Simulation summary

* monoclinic ordered Sn₀.₄Si₀.₁Ge₀.₅ in Cm: r2SCAN+rVV10 volume per atom 26.7 Å³ per atom
* rhombohedral ZnRh₃Ca₂ in R3̄m: rVV10 volume per atom 18.4 Å³ per atom
* rhombohedral Si₂S₃ in R3̄m: BEEF-vdW volume per atom 18.4 Å³ per atom
* rhombohedral ordered ZnIn₀.₅Ga₁.₅O₄ in R3̄m: PET-OMAD-S (machine-learned potential) volume per atom 11.0 Å³ per atom
* CuAgGeS2Te in Cm: r2SCANh volume per atom 22.9 Å³ per atom
* rhombohedral ordered Mg₀.₅Cd₀.₂₅Zn₀.₂₅O in R3̄m, at 10 GPa: r²SCAN volume per atom 9.8 Å³ per atom
* monoclinic InYGe₂O₇ in C2, +2% biaxial strain in the (001) plane: GGA-PBEsol volume per atom 13.6 Å³ per atom
* hexagonal Zn₆ZrSc in P6̄m2: r2SCAN+D3(BJ)-ATM volume per atom 15.8 Å³ per atom